Computed values

With r²SCAN+rVV10, we obtain for BeSb2F12 (P1) an avg. Bader charge (Be) of 1.79 e, an avg. Bader charge (Sb) of 3.39 e and an avg. Bader charge (F) of -0.71 e.
With DFT (r2SCAN), we obtain for MgTi2FeIr2Al2 (P-4m2) a G-modulus of 84.6 GPa, a modulus of elasticity in tension of 216 GPa, a negative ratio of transverse to axial strain of 0.28, a mass density of 8.86 g/cm³, a bulk modulus of 163 GPa and a universal elastic anisotropy (AU) of 1.2.
Calculations on Ba2Ag3SnSb4 (P-4m2) with r²SCAN+rVV10 yield an abs. cross section per particle volume (small sphere in water, 400–700 nm) of 15 μm²/μm³ and an abs. cross section per particle volume (small sphere in water, 700–1350 nm) of 7.0 μm²/μm³.
With hybrid DFT (HSE06), we obtain for C24H16N8O12 (P-1) a computed minimum vertical gap between the valence and conduction bands of 3.07 eV and a computed SOC-corrected band gap of 3.03 eV.